compound & symmetry & case & functional & result \\
\hline
Zr$_6$B$_2$CS$_3$ & P$\bar{1}$ & H$_\text{i}^{×}$, calculated in a cell of 36 atoms & r2SCAN+SOC & density of states within about 0.4 eV of the Fermi level 0.306 states/eV per atom \\
Ti$_3$Co$_3$Ge$_2$Si & P$\bar{6}$2m & Ru$_\text{Co}$, 16.7% Ru doping & DFT (PBEsol) & density of states within about 0.4 eV of the Fermi level 0.758 states/eV per atom; spin polarisation near the Fermi level 1.04 %; net spin moment of the cell 0.770 μB; largest spin moment on one atom 0.289 μB \\